Simulation summary

Crystal  Symmetry  Case  Theory  Remark  Workfunction [eV]
MgGaAs  C2  (001) surface, thickness t = 15.0 Å  rVV10  doubtful: the cell's symmetry or starting geometry may have kept it from a lower structure  3.5
MnAsS4  -  neutral As-on-S antisite (next to 1 As and 2 Mn) in a sheet, 36-atom cell  r2SCAN  doubtful  5.7
MgYPdAu  -  slab model of the (110) surface, thickness ≈ 12 Å  r2SCAN  -  3.4
Sc2FeAl4Ge2  I4/mmm  (100) surface, thickness t = 6.0 Å  EV93  -  3.8
BaInSb  Pnma  (001) surface, 9.9 Å film  HSEsol  -  3.4
WIr  P4/mmm  (110) surface, thickness t = 11.7 Å  r2SCAN+SOC  -  4.8
V11Co  Immm  (001) surface, thickness t = 18.4 Å  r2SCAN+rVV10  -  4.9
Nb5TiC6  C2/m  (010) surface, thickness t = 9.4 Å  r2SCAN  -  3.7
Hf3Mn2Fe  P4/mmm  (110) surface, thickness t = 8.8 Å  PBEsol  -  4.4
Ba4Sr3Ca2  C2/m  (100) surface, 9.0 Å film  HSE06  -  2.3
Ni3P  -  slab model of the (001) surface, around 10 angstroms thick, outermost nickel swapped out for platinum  r2SCAN  -  4.6
Fe2Ir3Zn  P4/mmm  (110) surface, 3.8 Å film  LDA  -  4.9
NbW  Fd-3m  (111) surface, thickness t = 7.4 Å  PBEsol+SOC  -  3.5
TiPd  P4/mmm  (110) surface, thickness t = 3.9 Å  PBEsol  -  4.0
NbRh  Pmma  (110) surface, 3.7 Å film  HSE06  -  3.8
Ta2Ru  I4/mmm  (001) surface, thickness t = 19.3 Å  HSE06  -  4.3
ZrMoSi  Pnma  (010) surface, thickness t = 3.5 Å  r2SCAN+SOC  -  3.8
SrRhF6  R-3m  (11-20) surface, thickness t = 3.6 Å  PBEsol  -  7.0
Y4Ru3Ni  -  slab model of the (100) surface, roughly 7 Å in thickness, a {110} face of the cubic parent, outermost nickel substituted with palladium  HSE06  -  3.8
Co2PtNi3Al6  -  slab model of the (100) surface, ~12 Å thick ({102} of the parent tetragonal lattice)  HSE12  doubtful  4.7
Pd2AuCuSn4  -  slab model of the (10-10) surface, around 11 angstroms thick, outermost tin swapped out for lead  r2SCAN  -  3.9
TaFe  Pm-3m  (110) surface, thickness t = 10.7 Å  r2SCAN  doubtful  4.5
Co2Cu2Al  I4/mmm  (001) surface, thickness t = 14.2 Å  HSE06  doubtful  4.3
Sc4Ag2CuAl  R-3m  (11-20) surface, 7.1 Å film  PBEsol  -  3.8